Benchmark for PrCu2Sn2 (P4/nmm)

Lattice constant c
- calculated, GGA-PBEsol: 10.58 Å
- measured: 10.469 Å (CaBe2Ge2 type)

Lattice constant a
- calculated, GGA-PBEsol: 4.389 Å
- measured: 4.435 Å (CaBe2Ge2 type)